Computed values

AuO$_{8}$RbSe$_{2}$ in C2/m, No. 12, free holes; HSE06 + spin-orbit coupling (remark: The holes are so heavy that they may hop rather than move in bands, which the calculation assumes); Seebeck coefficient at 300 K and a carrier concentration of 1e+18 cm⁻³ 762 μV/K; Seebeck coefficient at 300 K and a carrier concentration of 1e+19 cm⁻³ 564 μV/K; Seebeck coefficient at 300 K and a carrier concentration of 1e+20 cm⁻³ 365 μV/K; Seebeck coefficient at 300 K and a carrier concentration of 1e+21 cm⁻³ 164 μV/K